Calculated properties

formula, space group, system, functional, remark, result
amorphous In-Ga-Zn oxide (In:Ga:Zn = 1:3:6), -, "Zn atom (bonded to 4 O; 3.64 Å from the defect) at an O vacancy (charge +2; the missing O was bonded to 1 Ga and 3 Zn; nearest metals Zn at 1.7 Å, Ga at 2.3 Å, Ga at 2.6 Å, Zn at 2.8 Å and Zn at 2.8 Å)", LAK on r2SCAN geometries, "such values missed their lab check; a learned potential made the glass; includes a lasting rearrangement of the glass; the sign means little, as η is near 1", quadrupole coupling C_Q of ⁶⁷Zn 30.8 MHz
Ta4N3, "I4/mmm, No. 139", "Al interstitial (Al(i)), defect rock salt, vacancies ordered", optB86b-vdW on r2SCAN geometries, not checked against measurements, solution energy (against bulk Al) 5.60 eV
dissociation of adsorbed CH3OH into adsorbed CH3O and H on Mo(321) with 2.4 preadsorbed Cp ligands per nm², -, cell cross-section 1.67 nm^2, rev-vdW-DF2, this method missed its lab check on clean surfaces' barriers; the layer has a lower arrangement that the search missed, activation barrier from the adsorbed reactant 0.24 eV; reverse activation barrier from the separately adsorbed products 1.93 eV
4H-silicon carbide, -, "Al–Al defect pair (Al(Si)–Al(Si)), 4H polytype, charge 0, spin 1, on the quasi-cubic site of Si and the quasi-cubic site of Si, about Cs symmetry, nucleus: Si with 4 C at 1.84 to 1.89 Å, 1.84 Å from the atom with the most spin", PBEsol on HSE06 geometries, the ground state is unsure; probably depends on the cell's size, net spin on the atom (in its Voronoi cell) 0.011 electrons
"hydroxylated wurtzite ZnO(10-10), with 3.0 terminal OH, 3.0 bridging OH and 3.0 H2O per nm²", -, "reaction O-H* + SiH2(NEt2)2 → O-SiH2(NEt2)* + HNEt2 (first ligand exchange), 1.34 nm² cell", HSE06-D3(BJ)//r2SCAN+rVV10, r2SCAN+rVV10 missed its lab check on barriers; a higher saddle may lie on the way; a lower path may exist; crowded by its periodic images, activation barrier (from the adsorbed state) 0.32 eV; transition-state energy (relative to the separated reactants) -0.53 eV
Si2Cl6 on the Ni-terminated (100) surface of δ-Ni2Si (axes b < a < c) bearing 3.8 Cl atoms per nm², -, cell cross-section 1.05 nm^2, rev-vdW-DF2, "the layer rearranges into a higher form than its reference, and a lower one may exist", shortest bond from adsorbate Cl to surface Ni 2.31 Å; longest Cl-Si bond length within the adsorbate 2.10 Å; Si-Si bond length within the adsorbate 2.35 Å
formation of [TiF(OH)(H2O)4]⁺ by H⁺-coupled single-electron reduction of [TiOF(H2O)4]⁺ in water, -, -, ωB97M-V/SMD//B3LYP-D4 with no outer waters, this method missed its lab check; the method's mean absolute error on like measurements is 0.49 V, standard reduction potential vs SHE 0.15 V
"bare Si0.5Ge0.5(100) surface, buckled-dimer p(2×2) phase", -, "etch step CH3F(g) → CH3 (on 1 Ge) + F (on 1 Si) (CH3F breaking its C-F bond), supercell cross-section 1.22 nm²", HSE06-D3(BJ)//r2SCAN+rVV10, not checked against measurements; one random arrangement of the alloy, activation barrier (from the adsorbed state) 0.33 eV; transition-state energy (relative to the separated reactants) -0.01 eV; reverse barrier 3.00 eV; overall barrier (largest rise from any state to a later one) 0.33 eV
amorphous Ga-Zn mixed oxide with a molar Ga-to-Zn ratio of 1:2, -, "O atom (bonded to 2 Ga and 1 Zn at 1.80 to 2.01 Å), melt-quench model no. 4, without defects", r2SCAN with semicore states, "such values missed their lab check; a learned potential made the glass; the sign means little, as η is near 1", quadrupole coupling C_Q of ¹⁷O -4.75 MHz
amorphous Ga-Zn mixed oxide with a molar Ga-to-Zn ratio of 1:5, -, "O atom (neighbours Zn at 1.90 Å (which has 4 O), Zn at 1.96 Å (3 O), Zn at 2.01 Å (4 O); 1.62 Å from the defect) at an O vacancy holding one H (charge 0; as H on metal; the missing O was bonded to 2 Ga and 1 Zn; nearest metals Ga at 1.9 Å, Ga at 2.1 Å, Zn at 2.5 Å, Zn at 2.8 Å and Zn at 2.8 Å)", r²SCAN, a learned potential made the glass; it may ionize in a larger cell; this form is never the stable one in HSE06, net s spin on the atom (in its PAW sphere) 0.005 electrons; net p spin on the atom (in its PAW sphere) 0.081 electrons
bare rutile TiO2(110), -, "C atom (in CH3; bonded to 3 H, and to Ti of the surface) of the adsorbed product of the step InMe3 → InMe2* + Me*, coverage 0.87 per nm²", r2SCAN ΔSCF on r2SCAN+rVV10 geometries, "its lab check passed, but had no case like this; the product may have lower forms", "core-level C 1s binding energy (from the vacuum level of the adsorbate-free surface, calibrated to one measured line) 288.54 eV"
cubic scandium(III) oxide, "Ia-3, No. 206", "migration of the Ti(Sc)–V(Sc) pair, path: the lowest for long-range travel, charge -2", GGA-PBEsol, not checked against measurements, migration barrier 2.79 eV
InSb (space group F-43m) doped with 4.5×10²⁰ cm⁻³ N occupying 3.12% of the Sb sublattice, -, "periodic dopant array, charge state q = 0, cell fixed to the undoped r2SCAN+rVV10 lattice, no SOC", HSE06 on r2SCAN geometries, not checked against measurements, calculated band gap of the undoped host 0.323 eV
"Ti(NMe2)4 adsorbed on W(110), with half a layer of O in threefold hollows (2×1)", -, "coverage 0.88 per nm², reacted: split into TiC6H18N3 (on O and W) and C2H6N (on W), 1 Ti-N bond opened", vdW-DF2, not checked against measurements; other products may be lower, reactive adsorption energy from the gas (negative if exothermic) -1.29 eV
monoclinic gallia, -, "Au-for-Ga substitution (Au(Ga)), charge +1, spin 1/2, on the Ga site with 6 O at a mean 2.00 Å, about C1 symmetry, nucleus: O with 3 Ga at 1.92 to 2.15 Å and 1 Au at 2.03 Å, 2.03 Å from the atom with the most spin", HSE, -, principal ¹⁷O hyperfine value (smallest in size) -7.30 MHz; principal ¹⁷O hyperfine value (middle in size) -7.50 MHz; principal ¹⁷O hyperfine value (largest in size) -24.0 MHz; core-polarization part of the isotropic ¹⁷O hyperfine coupling 4.10 MHz
InF3 in its bulk form, R-3c, etch reaction InF3(s) + Hacnac(g) → InF2(acnac)(g) + HF(g) (acnac = 4-iminopent-2-en-2-olate), ωB97M-V//r2SCAN+rVV10, only r2SCAN+rVV10 has a lab check's verdict, overall reaction energy per atom removed 2.51 eV
silicon, -, "S–Zn defect pair (S(Si)–Zn(Si)), ground-state structure at each charge state q", r²SCAN, -, "lowest principal value of the elastic dipole (positive if it expands the crystal) (charge +1, Fermi level at the valence band top) -4.1 eV; middle principal value of the elastic dipole (positive if it expands the crystal) (charge +1, Fermi level at the valence band top) 2.9 eV; highest principal value of the elastic dipole (positive if it expands the crystal) (charge +1, Fermi level at the valence band top) 3.1 eV"
hexagonal La2O3 with a bare (0001) surface, -, "Si atom (bonded to N and 3 C) of intact adsorbed SiMe3(NMe2), adsorbate coverage of 0.83 per nm²", PBEsol ΔSCF on r2SCAN+rVV10 geometries, "not checked against measurements; a little less sure, as it converged slowly", core-level Si 2p3/2 binding-energy shift (relative to Si bonded to N and 3 C in gaseous SiMe3(NMe2)) -0.35 eV
the reaction Ni(tmeda)Cl2* + SiH3* → Ni(tmeda)Cl* + SiH3Cl* on Ni/Si-terminated NiSi(010) (axes b < a < c), -, tmeda: tetramethylethylenediamine, harmonic transition-state theory on rev-vdW-DF2, "this method missed its lab check on barriers; the path may rise further; only an estimate, as no saddle converged", "log10 of the backward rate constant in s⁻¹ (300 °C, per site at unit coverages) 8.0"
decomposition of SiH2I2* to SiH2I* + I* over silicon-terminated tetragonal MoSi2(112) with preadsorbed fluorine (14.5 atoms/nm²), -, cell cross-section 1.24 nm^2, r2SCAN+rVV10//rev-vdW-DF2, "the same calculation in rev-vdW-DF2 missed its lab check on clean surfaces' barriers; the surface itself rearranges; an adsorbed state may be short-lived; the layer has a lower arrangement that the search missed; the layer rearranges into a higher form than its reference, and a lower one may exist; may include a further rebuilding of the surface; only an estimate, as no saddle converged", activation barrier from the adsorbed reactant 5.16 eV
Ge(110):H (1 H per top Ge), -, "etch step (*Ge)(*GeH)2Ge(OH) + H2O(g) + NH3(g) → (*Ge)(*GeH)Ge(OH)2 + *GeH2 + NH3(g) (H2O breaking the Ge-Ge chain bond, with NH3 as the proton's relay), supercell cross-section 1.36 nm²", RPBE//r2SCAN+rVV10, not checked against measurements, "co-adsorption energy of both molecules before reaction (negative if bound) -0.33 eV; reaction energy (from the separated reactants to the separated products) 1.57 eV; reaction energy (from the separated reactants to the adsorbed products, before desorption) 1.60 eV; desorption energy of the gaseous product -0.03 eV"
gaseous HfMeF3, -, name: trifluoro(methyl)hafnium, binary-encounter-Bethe (BEB) theory on G0W0 levels//ωB97X-D3(BJ), not checked against measurements, "electron-impact ionization rate coefficient (Maxwellian electrons, kT = 2 eV) 9.3e-17 m³/s; electron-impact ionization rate coefficient (Maxwellian electrons, kT = 3 eV) 1e-15 m³/s; electron-impact ionization rate coefficient (Maxwellian electrons, kT = 5 eV) 8.7e-15 m³/s; electron-impact ionization rate coefficient (Maxwellian electrons, kT = 10 eV) 5.5e-14 m³/s"
self-trapped holes (a peroxide at charge +2) in amorphous Ga-Zn oxide (Ga:Zn = 1:1), -, "in a few-Å radius around an O site at the VB edge, original nearest neighbors Ga 1.85 Å, Zn 1.92 Å, Zn 2.04 Å", r²SCAN, "a learned potential made the glass; not checked against measurements, and a related check on crystals missed; one site in one model", transition level below conduction band (+2/0) 1.84 eV; transition level above valence band (+2/0) 0.05 eV
MgZnO2 (Pmc21) with Nb on 6.25% of the Zn sites (1.3×10²¹ cm⁻³), -, "ordered alloy, periodic array of neutral dopants, at the undoped r2SCAN lattice, no spin-orbit coupling", LAK on r2SCAN geometries, not checked against measurements, mean energy of the lowest majority-spin Nb d level in the conduction band (above the valence band edge) 2.98 eV; bottom of the lowest majority-spin Nb d level in the conduction band (above the valence band edge) 2.97 eV; top of the lowest majority-spin Nb d level in the conduction band (above the valence band edge) 2.99 eV; filling of the lowest majority-spin Nb d level in the conduction band 100 %; share on Nb of the lowest majority-spin Nb d level in the conduction band 81 %
potassium in place of an niobium atom in amorphous Ni60Nb40, -, site average, RPBE on r2SCAN geometries, not checked against measurements; a learned potential made the glass; only 2 sites gave a value, substitution energy (against bulk K and bulk Nb) 4.45 eV
gaseous SiF3(NEt2), -, name: (diethylamino)trifluorosilane, CCSD(T)//ωB97X-D3(BJ), not checked against measurements; the ion is at best metastable, anion vertical detachment energy 1.64 eV
Ta4N5, I4/m, "Ir on N's site, the lowest of the inequivalent sites", PBEsol on r2SCAN geometries, not checked against measurements, solution energy (against bulk Ir and N2) 4.29 eV
amorphous InGaZnO_x (In/Ga/Zn molar ratio 1/4/1), -, "O atom (bonded to 3 Ga; 3.66 Å from the defect) at interstitial H (charge +1; as a hydroxyl; nearest metals Ga at 2.4 Å, Ga at 2.4 Å, Ga at 2.8 Å, Zn at 2.9 Å and Ga at 3.0 Å)", r²SCAN, such values missed their lab check; a learned potential made the glass, quadrupole coupling C_Q of ¹⁷O 5.08 MHz; field-gradient asymmetry η 0.46
an adatom of Cs on free-standing monolayer 2H-MoS2, -, -, dielectric-dependent range-separated hybrid r2SCAN, "a shallow level, mostly set by the cell's size; depends on the cell's size; such values missed their lab check", transition level above valence band (+1/0) 2.06 eV; transition level below conduction band (+1/0) 0.69 eV; transition level relative to the vacuum level (+1/0) -4.60 eV
"3rd TS of Si-O scission in SiO2 wet etching (etchant HF, water solvent, cluster model Si(OH)2F-OSiH3)", -, "2 further explicit waters, etchant at 1 mol/L, associative path; at this point: Si-O breaks", ωB97M-V/SMD//B3LYP-D4, -, Si-O Wiberg bond order (bond to the leaving group) 0.22; intrinsic atomic orbital charge on the central Si 2.00 e; intrinsic atomic orbital charge on the leaving O -0.86 e
pristine (111) facet of Ni, -, "ordered monolayer of the phosphonic acid C7H9O3P (R-PO(OH)2 → RPO3H* + ½ H2, R = benzyl), 4.81 molecules/nm², 2 per cell", optB88-vdW on rev-vdW-DF2 geometries, this kind of calculation missed its lab check; such changes were mostly too negative; noisy by about 0.05 eV, change in work function on coating -1.02 eV
amorphous InGaZnO_x (In/Ga/Zn molar ratio 2/1/3), -, "O atom (bonded to 1 In, 1 Ga and 2 Zn; 3.09 Å from the defect) at interstitial H (charge -1; as a hydroxyl; nearest metals Zn at 2.5 Å, Zn at 2.6 Å, In at 2.8 Å, Ga at 3.0 Å and In at 3.2 Å)", r²SCAN, "not checked against measurements; a learned potential made the glass; it may ionize in a larger cell; metals trap two of the electrons, and in HSE06 such forms are almost never as stable as charge +1; includes a lasting rearrangement of the glass; without the cell's charged background, about 0.2 eV higher per unit of positive charge; with the core hole its sign may differ", initial-state O 1s binding-energy shift (relative to its element's mean in the defect-free film) 0.15 eV; initial-state O 1s binding-energy shift (relative to the same atom without the defect) 0.34 eV